DFT results

- Ca2Pb2CuFeO6 in Pnc2, No. 30: r2SCAN+U volume per atom 15 Å³ per atom
- MnGa2 in P4/mmm, No. 123: r2SCAN volume per atom 16 Å³ per atom
- strontium hexafluorosilicate in R-3m, No. 166: r2SCAN volume per atom 12 Å³ per atom
- AgZnGaS3 in Cm, No. 8: r2SCAN+rVV10 volume per atom 21 Å³ per atom